Simulation summary

According to r2SCAN, of the electrons alone, at long wavelengths, InS (indium monosulfide) [I4/mmm] has a refractive index anisotropy (Δn) of 0.277 and a refractive index n of 3.358.
According to r2SCANh, of the electrons alone, at long wavelengths, ZnMgS2 [Pna2_1] has a refractive index anisotropy (Δn) of 0.022 and a refractive index n of 2.080.
At the r2SCAN, of the electrons alone, at long wavelengths level, Cu3Y3Sb4 [I-43d] shows a refractive index anisotropy (Δn) of 0.000 and a refractive index n of 4.751.
According to HSE06, on the structure from r2SCAN+U, of the electrons alone, at long wavelengths, columbite-(Mn) (manganese niobate) has a refractive index anisotropy (Δn) of 0.109 and a refractive index n of 2.198.
According to HSE06, of the electrons alone, at long wavelengths, LiLaSe2 [R-3m] has a refractive index anisotropy (Δn) of 0.163 and a refractive index n of 2.418.
At the B3LYP, of the electrons alone, at long wavelengths level, BaMgO2 [P3121] shows a refractive index anisotropy (Δn) of 0.014 and a refractive index n of 1.784.
At the HSE06, on the structure from r2SCAN+U, of the electrons alone, at long wavelengths level, V3Ba2O9 [P2_1] shows a refractive index anisotropy (Δn) of 0.099 and a refractive index n of 1.899.
At the r2SCAN, of the electrons alone, at long wavelengths level, BaMgF4 (barium magnesium fluoride) [Cmc2_1] shows a refractive index anisotropy (Δn) of 0.028 and a refractive index n of 1.492. In the lab, it shows a refractive index of 1.45 (at 530 nm, least principal value).
At the HSE06, of the electrons alone, at long wavelengths level, Y3Ga5O12 [Ia-3d] shows a refractive index anisotropy (Δn) of 0.000 and a refractive index n of 1.911. In the lab, it shows a refractive index of 1.93 (single crystal, at 633 nm).
According to HSEsol, of the electrons alone, at long wavelengths, MgP2 [Pna2_1] has a refractive index anisotropy (Δn) of 0.272 and a refractive index n of 2.560.
At the HSE06, on the structure from r2SCAN+U, of the electrons alone, at long wavelengths level, NiCuO2 [C2/m] shows a refractive index anisotropy (Δn) of 0.360 and a refractive index n of 2.349.
According to HSE06, of the electrons alone, at long wavelengths, CaTa2O6 [Pnma] has a refractive index anisotropy (Δn) of 0.152 and a refractive index n of 2.059.
According to r2SCAN, of the electrons alone, at long wavelengths, chalcopyrite cadmium tin phosphide [I-42d] has a refractive index anisotropy (Δn) of 0.049 and a refractive index n of 3.272. When it is measured, the refractive index is 3.1 (chalcopyrite, at 1600 nm).
According to r2SCAN0, of the electrons alone, at long wavelengths, Cd3BeTe4 [I-42m] has a refractive index anisotropy (Δn) of 0.022 and a refractive index n of 2.574.
According to HSE06, on the structure from r2SCAN, of the electrons alone, at long wavelengths, VO (vanadium monoxide) [Pmmn] has a refractive index anisotropy (Δn) of 0.122 and a refractive index n of 2.399.
At the r2SCAN, of the electrons alone, at long wavelengths level, Ag2BaSiS4 [I222] shows a refractive index anisotropy (Δn) of 0.179 and a refractive index n of 2.396.